Calculated properties

crystal & system & theory & remark & quadrupole coupling C_Q of ¹⁷O [MHz] \\
\hline
amorphous InGaZnO$_4$ cooled from the melt at 270 K/ps & O atom (bonded to 1 In and 2 Ga; to 1 In, 1 Ga and 1 Zn without the defect; 2.35 Å from the defect) at an O vacancy holding two H (charge +2; as one H on metal and a hydroxyl; the missing O was bonded to 2 In and 2 Zn; nearest metals Zn at 1.7 Å, Zn at 1.9 Å, In at 2.9 Å, In at 3.4 Å and Ga at 3.5 Å) & HSE06 on r2SCAN geometries & such values missed their lab check; a learned potential made the glass; includes a lasting rearrangement of the glass & 5.84 \\